Calculated properties

compound  case  functional  remark  result
CH2N* dissociation to HCN* + H* on the (110) face of Al-terminated D0₂₃ (ZrAl3-type) ZrAl3  -  optB88-vdW//rev-vdW-DF2  the same calculation in rev-vdW-DF2 missed its lab check  energy barrier for the surface reaction from the adsorbed initial state 1.23 eV
V_O with added F near the a-HfO2/a-InGaZn4O7 interface  z = 1.8 Å into amorphous HfO2, with z = 0 at interface 1  r²SCAN  one site in one model; the defect moves or rebonds away from this site; a lower structure may be missing; not checked against measurements  F dissociation energy to interstitial F 4.1 Å into a-HfO2, EF at the VBM of a-InGaZn4O7 0.13 eV